First-principles data

Crystal, Symmetry, Functional, Calculated VBM–CBM gap [eV], lab value
Lu4O5S, #164, hybrid DFT (HSE06), 4.38, -
TlOH, P21, DD-r2SCANH with spin-orbit coupling, 2.47, -
CsSbO2, #15, hybrid DFT (HSE06), 3.41, -
BaRh2GeAs, I4mm, DFT (r2SCAN), 0.00, -
Th2Cu, I4/mcm, DFT-PBE, 0.00, "band gap = 0 eV (a metal, no gap)"
Nb2VRu, #123, DFT-PBE, 0.00, -
MgAl2As2Se2S2, P-3m1, hybrid DFT (HSE06), 1.61, -
NaMgCoH6, #216, hybrid DFT (HSE06), 3.73, -
Ge2PoO6, #162, an optimally tuned hybrid with spin-orbit coupling, 2.97, -
NH4B9N9(BF3)(B2F7), #1, hybrid DFT (HSE06), 5.41, -
NaCaSb, #194, DFT (r2SCAN), 0.42, -
ScZrS2, #166, DFT (r2SCAN), 0.00, -